DFT results

| Crystal | Case | Method | Remark | Ga 1s BE shift (initial state only) vs. mean Ga BE of the defect-free film [eV] | Initial-state Ga 1s core-level binding energy shift relative to the same atom in the defect-free structure [eV] |
|---|---|---|---|---|---|
| amorphous In-Ga-Zn-O (In:Ga:Zn = 1:4:1) | Ga atom (neighbours O at 1.79, 1.83 and 1.83 Å; H at 1.76 Å; nearest metal Ga at 3.16 Å; 1.76 Å from the defect) at an O vacancy holding one H (charge +1; as H on metal; the missing O was bonded to 3 Ga; nearest metals Ga at 1.8 Å, Ga at 2.0 Å, Ga at 2.5 Å, Ga at 3.4 Å and In at 3.6 Å) | DFT (r2SCAN) | not checked against measurements; a learned potential made the glass; without the cell's charged background, about 0.2 eV higher per unit of positive charge; with the core hole its sign may differ | 0.50 | 0.50 |
| a-GaZnO (Ga:Zn = 5:1) | Ga atom (bonded to 4 O; 3.79 Å from the defect) at interstitial H (charge +1; as a hydroxyl; nearest metals Ga at 2.4 Å, Ga at 2.5 Å, Ga at 2.9 Å, Ga at 3.1 Å and Zn at 3.3 Å) | DFT (r2SCAN) | not checked against measurements; a learned potential made the glass; without the cell's charged background, about 0.2 eV higher per unit of positive charge; with the core hole its sign may differ | 0.54 | 0.01 |
| Ga2O3 with an amorphous structure | Ga atom (bonded to 5 O; to 4 O without the defect; 3.72 Å from the defect) at interstitial H (charge -1; as H on metal; nearest metals Ga at 1.5 Å, Ga at 2.6 Å, Ga at 3.4 Å, Ga at 3.4 Å and Ga at 3.5 Å) | DFT (r2SCAN) | not checked against measurements; a learned potential made the glass; usually not the lowest form at this charge; without the cell's charged background, about 0.2 eV higher per unit of positive charge; with the core hole its sign may differ | -0.11 | -0.15 |
| amorphous Ga-Zn oxide (Ga:Zn = 2:1) | Ga atom (bonded to 4 O; to 5 O without the defect; 2.41 Å from the defect) at an O vacancy with one H 2.2 Å away (charge -1; as H on metal; the missing O was bonded to 2 Ga and 1 Zn; the metals nearest to the vacant site are Ga at 1.2 Å, Zn at 1.9 Å, Ga at 2.4 Å, Ga at 2.7 Å and Zn at 3.1 Å) | DFT (r2SCAN) | not checked against measurements; a learned potential made the glass; metals trap two of the electrons; without the cell's charged background, about 0.2 eV higher per unit of positive charge; with the core hole its sign may differ | 0.20 | 0.45 |